Calculated properties

LuSi (space group Cmcm), Si on Lu's site paired with one Lu vacancy by DFT (r2SCAN) (remark: not checked against measurements; its lowest form is 2 × Lu vacancy plus Si interstitial; a lower path may exist) → migration volume ΔV_m along [001] 4.0 Å3, Vineyard prefactor of the jump rate, c-axis hop 28 THz, magnitude of the imaginary frequency at the saddle point along c 1.5 THz